HSE06 predicts that C on N's site next to C on N's site in wurtzite AlN (space group P63mc) (charge +1, spin 1/2, about Cs symmetry, nucleus: C with 1 C at 1.61 Å and 4 Al at 1.87 to 2.30 Å, part of the defect and with the most spin, mean of 2 alike) (remark: this charge is never the stable one) has a principal ¹³C hyperfine value (smallest in size) of -14.9 MHz, a principal ¹³C hyperfine value (middle in size) of -15.7 MHz, a principal ¹³C hyperfine value (largest in size) of 77.5 MHz and a core-polarization part of the isotropic ¹³C hyperfine coupling of -34.9 MHz.
HSE06 gives a defect pair of beryllium at the silicon position and boron at the carbon position in 4H-SiC (space group #186) (4H polytype, charge -2, spin 1/2, on the hexagonal site of Si and the quasi-cubic site of C, about Cs symmetry, nucleus: C with 3 Si at 1.84 to 1.85 Å and 1 Be at 1.85 Å, 3.11 Å from the atom with the most spin, mean of 2 alike) a principal ¹³C hyperfine value (smallest in size) of 10.2 MHz, a principal ¹³C hyperfine value (middle in size) of 10.4 MHz, a principal ¹³C hyperfine value (largest in size) of 22.0 MHz and a core-polarization part of the isotropic ¹³C hyperfine coupling of -3.60 MHz.
HSE06 gives a defect pair of a substitutional nitrogen dopant and a substitutional boron dopant in cubic C (space group #227) (charge -1, spin 1/2, about Cs symmetry, nucleus: C with 4 C at 1.48 to 1.55 Å, 1.48 Å from the atom with the most spin, mean of 2 alike) a principal ¹³C hyperfine value (smallest in size) of -22.0 MHz, a principal ¹³C hyperfine value (middle in size) of -24.1 MHz, a principal ¹³C hyperfine value (largest in size) of -25.0 MHz and a core-polarization part of the isotropic ¹³C hyperfine coupling of 3.20 MHz.
HSE06 predicts that a defect pair of carbon at the oxygen position and carbon at the oxygen position in monoclinic ZrO2 (space group #14) (charge +1, spin 1/2, on the O site with 3 Zr at a mean 2.09 Å and the O site with 3 Zr at a mean 2.09 Å, about C1 symmetry, nucleus: C with 1 C at 1.29 Å and 3 Zr at 2.24 to 2.69 Å, part of the defect, 1.29 Å from the atom with the most spin) has a principal ¹³C hyperfine value (smallest in size) of -14.2 MHz, a principal ¹³C hyperfine value (middle in size) of -16.6 MHz, a principal ¹³C hyperfine value (largest in size) of 49.8 MHz and a core-polarization part of the isotropic ¹³C hyperfine coupling of -22.3 MHz.
HSE06 gives C on Al's site next to C on Al's site in α-Al2O3 (space group R-3c) (charge +3, spin 1/2, about C1 symmetry, nucleus: C with 3 O at 1.27 to 1.31 Å, part of the defect, 4.17 Å from the atom with the most spin) a principal ¹³C hyperfine value (smallest in size) of -0.24 MHz, a principal ¹³C hyperfine value (middle in size) of -0.29 MHz, a principal ¹³C hyperfine value (largest in size) of 0.41 MHz and a core-polarization part of the isotropic ¹³C hyperfine coupling of 0.01 MHz.